- NbMo11Al4 (Amm2), Ga substituting for Al (next to 11 Mo and 1 Nb), 1 in 8: r2SCAN density of states within about 0.4 eV of the Fermi energy 0.397 states/eV per atom
- Ta5W2VC8 (Cm): PBEsol density of states within about 0.4 eV of the Fermi energy 0.368 states/eV per atom
- Ga6RhY2 (P-3, No. 147), Rh_Y^{0}, 27-atom cell: r2SCAN density of states within about 0.4 eV of the Fermi energy 0.437 states/eV per atom
- ZrSc3Sb2 (P-4m2, No. 115), Zr_Sb^{0}, 24-atom cell: PBEsol density of states within about 0.4 eV of the Fermi energy 0.913 states/eV per atom
- Ag2Au3Ba3 (P21/m, No. 11), Pd_Ag, 1 in 8: PBEsol density of states within about 0.4 eV of the Fermi energy 0.423 states/eV per atom
- Al2Ti5C3 MAX phase, Ga_Al, 1 in 8: r2SCAN density of states within about 0.4 eV of the Fermi energy 0.326 states/eV per atom
- ordered Zr0.75Ti0.25N (I4/mmm, No. 139), C_N (next to 1 Ti and 5 Zr), 1 in 16: BEEF-vdW density of states within about 0.4 eV of the Fermi energy 0.404 states/eV per atom
- Ba2RhIr3Sn4 (P-4m2), neutral Sn vacancy (site 3 of 3), 30-atom cell: r2SCAN+SOC density of states within about 0.4 eV of the Fermi energy 0.543 states/eV per atom
- AlZn2Ag9 (P4/mmm, No. 123), Va_Ag^{0} (site 3 of 4), 24-atom cell: r2SCAN+D3(BJ)-ATM+SOC density of states within about 0.4 eV of the Fermi energy 0.279 states/eV per atom
- Ir3RuO8 (R-3, No. 148), Va_Ir^{0}, 24-atom cell: r2SCAN+SOC density of states within about 0.4 eV of the Fermi energy 0.524 states/eV per atom
- GaMoTi (I4mm, No. 107), Zn_Ga, 1 in 9: r2SCAN density of states within about 0.4 eV of the Fermi energy 0.895 states/eV per atom
- Sn2ScLa9 (P4/mmm, No. 123), In_Sn, 1 in 4: PBEsol density of states within about 0.4 eV of the Fermi energy 1.278 states/eV per atom
- AlAu2U (Pnma, No. 62), Zr_U, 1 in 8: PBEsol (remark: not the ground state) density of states within about 0.4 eV of the Fermi energy 1.657 states/eV per atom, degree of spin polarisation around EF 70.05 %, cell spin magnetic moment 16.21 Bohr magnetons, highest spin moment of any atom 2.084 Bohr magnetons
- Y2NiSi3 (P6/mmm), neutral B interstitial, 24-atom cell: PBEsol density of states within about 0.4 eV of the Fermi energy 0.355 states/eV per atom
- In4N3P (P3m1, No. 156), Va_In^{0} (site 4 of 4), 32-atom cell: LDA density of states within about 0.4 eV of the Fermi energy 0.244 states/eV per atom
- In2Sc2La2O (I4/mmm, No. 139), Ge_In, 1 in 10: r2SCAN+SOC density of states within about 0.4 eV of the Fermi energy 0.652 states/eV per atom
- Cd2HfMg (P4/mmm, No. 123): PBEsol density of states within about 0.4 eV of the Fermi energy 0.451 states/eV per atom
- Ir4LaCaAsP3 (Imm2, No. 44): r2SCAN density of states within about 0.4 eV of the Fermi energy 0.406 states/eV per atom
- 2H-NbSe2, Al_Nb, 1 in 8: rVV10 (remark: doubtful: the cells may differ in a second way, such as a distortion that only some of them made, so their differences needn't come from the stated change) density of states within about 0.4 eV of the Fermi energy 0.695 states/eV per atom
- Al17NbPt12 (P-31m, No. 162): HSE06 density of states within about 0.4 eV of the Fermi energy 0.195 states/eV per atom
- SrPdIn4 (P21/m), Ag substituting for Pd, 1 in 4: optB88-vdW density of states within about 0.4 eV of the Fermi energy 0.394 states/eV per atom
- PtCaGe (P21/c, No. 14), Al_Ge, 25% Al: r2SCAN density of states within about 0.4 eV of the Fermi energy 0.302 states/eV per atom
- NbPd2Al3 (P4/mmm), V substituting for Nb, 1 in 4: LDA density of states within about 0.4 eV of the Fermi energy 0.400 states/eV per atom
- ordered ScHf0.75Zr0.25N2 (R-3m, No. 166), C_N (next to 2 Hf, 3 Sc and 1 Zr), 1 in 16: PBEsol density of states within about 0.4 eV of the Fermi energy 0.210 states/eV per atom